DFT results

formula; system; functional; mean polar displacement of the anions from their fluorite sites [Å]
Hf0.5Zr0.5O2 in space group Pca2₁ (No. 29); (011) film at -3% biaxial strain, one quasi-random Hf16Zr16O64 cell; r2SCAN+rVV10; 0.299
polar orthorhombic (Pca21) ZrO2 with Lu on 6.25% of the cation sites and compensating vacancies on 1.56% of the O sites; (111) film at 0% biaxial strain, one quasi-random Zr30Lu2O63 cell; r2SCAN+rVV10; 0.270